[LDA] WMoSeSTe2 (#156) (remark: doubtful: it includes the strain energy of another functional's geometry): formation enthalpy = -0.43 eV per atom
[PBE+D3(BJ)] NbW3S8 (#187): mean atomic volume = 17.6 Å^3/atom